We ran DFT (r2SCAN) on a Na_C center in cubic diamond (C) (spin-polarized, total moment 0 μB at charge state +1 and 1 μB at charge state 0, not the lowest-energy structure but a metastable one at charge state 0) (remark: the spin is unsure; may be a broken-symmetry spin state; such values missed their lab check) and found that its lattice relaxation energy in charge state +1, starting from the relaxed structure of charge state 0 is 0.15 eV, its Huang–Rhys factor for lattice relaxation after the charge-state change 0 → +1, evaluated in charge state +1 is 4.4, its ħω_eff, charge state q = +1, along the +1/0 configuration coordinate is 33 meV, its lattice relaxation energy in charge state 0, starting from the relaxed structure of charge state +1 is 0.11 eV, its Huang–Rhys factor for lattice relaxation after the charge-state change +1 → 0, evaluated in charge state 0 is 3.7 and its ħω_eff, charge state q = 0, along the +1/0 configuration coordinate is 30 meV. We ran DFT (r2SCAN) on a vacancy of C in 3C-SiC (F-43m) (net spin 0 μB at charge +2 and 1 μB at charge +1) (remark: from an extrapolated curve; such values missed their lab check) and found that its lattice relaxation energy in charge state +1, starting from the relaxed structure of charge state +2 is 0.45 eV and its Huang–Rhys factor for lattice relaxation after the charge-state change +2 → +1, evaluated in charge state +1 is 10.